When P6/mmm NbB2(0001) on P-3m1 Ta2C(0001) is calculated with r2SCAN+rVV10, the work of interfacial separation is 6.93 J/m², the d_min (film–substrate) is 2.42 Å and the contact potential difference Φ(NbB2) − Φ(Ta2C) is 1.36 eV.
We ran r2SCAN+rVV10 with HSE06 band edges on BiVO4(010) [C2/c]/CaMoO4(001) [I4_1/a] and found that its barrier height for holes going from BiVO4 to CaMoO4 is 0.929 eV and its barrier height for electrons going from CaMoO4 to BiVO4 is -0.752 eV.